Q: What does r²SCAN give for the As_O defect in m-HfO2 (at the O site with 3 Hf neighbors (average distance 2.08 Å), spin moment 1 μB in the +2 charge state and 0 μB in the +1 charge state, with the +1 charge state in a metastable structure) (remark: it has rearranged away from the named sites; one charge is never the lowest (negative U); such values missed their lab check)?
A: The FWHM at 0 K of the luminescence from electron capture by a centre of charge +2 is 0.49 eV.

Q: What does HSE give for the Ta_Si defect in 4H-SiC (Si(k) site, total magnetization 0 μ_B (q = +1) and 1 μ_B (q = 0)) (remark: such values missed their lab check)?
A: The luminescence band width at 0 K for capture of a hole by the defect with charge 0 is 0.33 eV.

Task: estimate the HSE result for the Mo_i defect in diamond cubic Si in Fd-3m (spin-polarized, total moment 1 μB at charge state +1 and 0 μB at charge state 0) (remark: such values missed their lab check).
Answer: FWHM at 0 K of the luminescence from electron capture by a centre of charge +1 0.11 eV and luminescence band width at 0 K for capture of a hole by the defect with charge 0 0.11 eV

Task: estimate the HSE result for Va_Ga-F_N in hexagonal GaN (spin-polarized, total moment 2 μB at charge state +1 and 1 μB at charge state 0) (remark: the spin is unsure; such values missed their lab check).
Answer: luminescence band width at 0 K for capture of a hole by the defect with charge 0 0.33 eV

Q: What does HSE give for the As_O defect in beta-Ga2O3 in C2/m (at the O site with 3 Ga neighbors (average distance 1.87 Å), spin moment 1 μB in the +2 charge state and 0 μB in the +1 charge state, with the +2 charge state in a metastable structure) (remark: one charge is never the lowest (negative U); such values missed their lab check)?
A: The FWHM at 0 K of the luminescence from electron capture by a centre of charge +2 is 0.55 eV.

Q: What does HSE give for Os on Si's site in alpha-quartz SiO2 in P3221 (net spin 1 μB at charge +1 and 0 μB at charge 0) (remark: the spin is unsure; such values missed their lab check)?
A: The FWHM at 0 K of the luminescence from electron capture by a centre of charge +1 is 0.56 eV and the luminescence band width at 0 K for capture of a hole by the defect with charge 0 is 0.58 eV.

Q: What does DD-r2SCAN give for the Ti_Si defect in beta-Si3N4 in P63/m (spin-polarized, total moment 0 μB at charge state 0 and 1 μB at charge state -1) (remark: such values missed their lab check)?
A: The FWHM at 0 K of the luminescence from electron capture by a centre of charge 0 is 0.62 eV and the luminescence band width at 0 K for capture of a hole by the defect with charge -1 is 0.62 eV.

Task: estimate the DD-r2SCAN result for interstitial H in monoclinic ZrO2 in P21/c (net spin 1 μB at charge 0 and 0 μB at charge -1, in a metastable form at charge -1) (remark: one charge is never the lowest (negative U); a lower electronic state was found; the host also self-traps holes; such values missed their lab check).
Answer: luminescence band width at 0 K for capture of a hole by the defect with charge -1 0.49 eV